Calculated properties

compound	space group	case	theory	remark	E$_f$ [eV]
ScZrRuGa	P4mm	neutral Ru-site vacancy, 32-atom simulation cell, with respect to the elemental phases	DFT (PBEsol)	-	1.76
ZrPdSi	Pnma	neutral Pd on the Zr site, 24-atom simulation cell, with respect to the elemental phases	hybrid DFT (HSE06)	doubtful: it includes the strain energy of another functional's geometry	2.38
In$_6$AlP$_5$Sb$_2$	R3m	neutral In-site vacancy (site 1 of 6), 42-atom simulation cell, with respect to the elemental phases	MACE-MPA-0 (machine-learned potential)	-	1.04
Y2SiSe	P4/mmm	neutral Si vacancy, 32-atom cell, from the pure elements	DFT (PBEsol)	-	1.74
In$_2$Ga$_2$AlAs$_5$	I$\bar{4}$m2	neutral As on the In site, 30-atom simulation cell, with respect to the elemental phases	r2SCAN+D4	-	2.13
Au$_8$AgIn$_2$	Immm	neutral Ag self-interstitial, 33-atom simulation cell, with respect to the elemental phases	r2SCAN+SOC	doubtful: it includes the strain energy of another functional's geometry	0.14
Y3Ru2Al9	Immm	neutral Al vacancy (8-fold site), 28-atom cell, from the pure elements	hybrid DFT (HSE06)	doubtful: it includes the strain energy of another functional's geometry	2.25
Sc$_5$Si$_3$	P6$_3$/mcm	neutral Sc-site vacancy (8-fold site), 32-atom supercell, Si-rich conditions	DFT (PBEsol)	-	1.59